When V_O with 2 added H near the a-ZrO2/a-SiO2 interface (1.2 Å into the amorphous ZrO2 from interface 1) is calculated with HSE (remark: one site in one model; shallow levels aren't counted; the passivant doesn't stay bonded at the defect; the defect moves or rebonds away from this site; a nearby site is lower; a lower state of another sort isn't counted), the stable charge state at the a-ZrO2 VBM is 4 e and the q at E_F = E_CBM of amorphous ZrO2 is 0.00 e.